Task: estimate the PBE result for BaLi2Te2 (P-3m1).
Answer: net magnetic moment 0.00 μB per atom